{"formula": "α-quartz SiO2(10-10) with 7.6 × 10¹⁴ vicinal silanols cm⁻²", "case": "etch step (*O)2SiF2 + Cl2(g) → (*O)SiClF2 + *OCl (Cl2 breaking the Si-O back bond; once the site has reacted with 1 HF), 1.31 nm² surface cell", "xc": "RPBE//r²SCAN+rVV10", "remark": "not checked against measurements", "reactant adsorption energy (negative if bound) [eV]": 0.14, "E_rxn (product minus isolated reactants) [eV]": 2.66, "product energy relative to the separated reactants at the best site found [eV]": 2.15}